Computed values

[r2SCAN+rVV10] clean TiN(100) surface, MoO2Cl2 adsorbed on a full inhibitor layer of bis(dimethylamino)dimethylsilane (bound by SiMe2(NMe2)2 → SiC4H12N* + C2H6N*; 1.1 per nm²), less one molecule per cell,, 1.78 nm² cell (remark: not checked against measurements; its electronic state is in doubt): molecular adsorption energy (negative if bound) = -5.17 eV
[transition-state theory on rev-vdW-DF2//r2SCAN+rVV10] amorphous Si3N4 with 4.3 NH2 and 4.3 NH per nm², SiH4 adsorbed, 1.16 nm² cell, gas at 10 Pa (remark: not checked against measurements; one patch of a glass that a learned potential made; the slab has a lower form): log10 of the equilibrium fractional coverage by the intact molecule, ignoring reactions (250 °C) = -7.9
[r2SCAN-D4//ωB97X-D3(BJ)] Br⁻ formation from gaseous InClBr2 by electron-induced ion-pair dissociation, leaving InClBr⁺ (remark: not checked against measurements): thermochemical threshold energy at 0 K = 7.88 eV
[r2SCAN] Al3Ir (space group P63/mmc, hexagonal), aluminum interstitial (Al_i) (remark: not checked against measurements; may depend on the cell's size; may not be converged with the cell's size; uses lower magnetic states in which it wasn't relaxed; the crystal distorts easily, so it may depend on the cell): migration volume (in the basal plane) = -5.0 Å³, Vineyard attempt frequency (in the basal plane) = 130 THz, magnitude of the saddle's imaginary frequency (in the basal plane) = 3.0 THz